First-principles data

According to r²SCAN+rVV10, the reaction GaCl3(g) → GaCl2* + Cl* (dissociative adsorption; GaCl2 goes to the P atom and Cl to the In atom) at two bonded surface atoms (bare In and bare P) on (111)A-oriented InP with a clean 2×2 surface (1.80 nm² cell) has a Ga-P distance at the transition state (a bond that the reaction forms) of 2.34 Å, a Cl-In distance at the transition state (a bond that the reaction forms) of 2.60 Å, a Ga-Cl distance at the transition state (a bond that the reaction breaks) of 2.48 Å and a lower bound on the transition state's imaginary frequency of 42 cm-1.